Calculated properties

Calculations on zinc blende GaN with Yb on 25% of the cation sites (stress-free, one quasi-random Ga36Yb12N48 cell) with r2SCAN (remark: the same calculation in HSE06 missed its lab check; 4f levels left out) yield a calculated bandgap (counting any defect levels) of 2.29 eV. With r²SCAN on r²SCAN+rVV10 geometries, we obtain for a Cl atom (in Cl3Si; bonded to Si) of reacted SiCl4 (split into Cl3Si (on Ti) and Cl (on Ti)) on bare TiN(100) (coverage 0.86 per nm²) (remark: other products may be lower) a ground-state q_Bader(Cl) of -0.74 e. With r²SCAN+rVV10//rev-vdW-DF2, we obtain for *AlH(CH3)2 → *Al(CH3)2 + *H on theta-CuAl2(001) (Al-terminated) (remark: this method puts whole depositions too far uphill) a reaction energy with each species adsorbed separately of 0.43 eV. Calculations on an N dangling bond (backed by two Al and one Ga) near the interface of SiO2 on the polar faces of Al0.25Ga0.75N (1.0 Å into the Al0.25Ga0.75N from interface 2, the N face, (000-1), of Al0.25Ga0.75N against SiO2) with HISS (remark: one site in one model; shallow levels aren't counted) yield a stable charge state at the VBM of Al0.25Ga0.75N of 0.00 e and a most stable defect charge when the Fermi energy is at the bottom of the Al0.25Ga0.75N conduction band of -1 e. With CCSD(T)//ωB97X-D3(BJ), we obtain for the gas-phase dissociative ionization e⁻ + Sn(OH)(OiPr) → Sn(OiPr) + OH⁺ + 2 e⁻ (remark: not checked against measurements) a thermochemical onset at 0 K of 17.07 eV. With transition-state theory on HSE06-D3(BJ)//r²SCAN+rVV10, we obtain for the reaction O-H* + HfI4 → O-HfI3* + HI at a full inhibitor layer of bis(dimethylamino)dimethylsilane (bound by SiMe2(NMe2)2 + H* → SiC4H12N* + C2H7N; 1.7 per nm²) on a-HfO2 slab with 6.7 surface OH per nm² (1.19 nm² slab cell, gas phase at 10 Pa) (remark: not checked against measurements; an unconfirmed saddle; one patch of a glass that a learned potential made; other bonds change too; with estimated vibrations) a log10 of the backward rate constant (s⁻¹) at 250 °C of -4.1 and a log10 γ (γ = reaction probability per collision) at 250 °C of 0.0. With PBEsol on HSE06 geometries, we obtain for Al on N's site in wurtzite AlN (P63mc) (charge +1, spin 3/2, about C3v symmetry, nucleus: N with 4 Al at 1.88 to 1.89 Å, 2.95 Å from the atom with the most spin, mean of 3 alike) an isotropic ¹⁴N hfcc of 7.99 MHz, an axial part b of the ¹⁴N hyperfine interaction (A∥ = a_iso + 2b) of 1.41 MHz, a ¹⁴N quadrupole coupling constant e²qQ/h of 0.36 MHz and a spin-up minus spin-down electron count in the atom's Voronoi cell of 0.094 electrons. Calculations on Ta5Sb4 (I4/m) (r2SCAN structure) with r²SCAN + Boltzmann transport with a constant mean free path (remark: this method missed its lab check) yield an apparent carrier concentration from the magnitude of the mean Hall coefficient at 295 K of 1.34 ×10²² cm⁻³ and a Hall mobility per nanometre of carrier mean free path (T = 295 K) of 1.84 cm²/(V s). With PBE0-D3(BJ), we obtain for the gas-phase reaction Rh(allyl)(CO)3 → Rh(CO)3 + allyl (remark: not checked against measurements) a DH_298 (bond dissociation enthalpy) of 218.2 kJ/mol and an entropy of reaction at 298 K and 1 bar of 194 J/(mol K). With RPBE//r²SCAN+rVV10, we obtain for the reaction Ir* + 2 HCOOH(g) → Ir(HCOO)2(g) + H2(g) at the added Ir atom (originally bonded to 3 Ir) on (111) surface of iridium with one adatom (1.59 nm² supercell) (remark: not checked against measurements; its electronic state is in doubt) a total reaction energy per atom removed of 1.95 eV. With RPBE on r²SCAN geometries, we obtain for Cu on Ta's site in Ta2N (P-31m) (remark: not checked against measurements) a defect formation energy of dissolved Cu, chemical potentials fixed by bulk Cu and bulk Ta of 2.30 eV. With ωB97M-V//r²SCAN+rVV10, we obtain for the etch step *In + *PH2 + HCl(g) → *In-Cl + PH3(g) (HCl turning PH2 into PH3; once the site has reacted with 2 HCl) on clean InP(110) (1.47 nm² supercell) (remark: not checked against measurements; the reference surface relaxed to a lower form) an adsorption energy E_ads prior to reaction, with negative values for exothermic adsorption of -0.50 eV, a net reaction energy including product desorption, relative to the separated reactants of -0.24 eV, a most favorable ΔE_r among the sites examined, with reactants and products both at infinite separation of -0.58 eV and a ΔE_rxn (separated reactants → adsorbed products, before desorption) of -0.30 eV.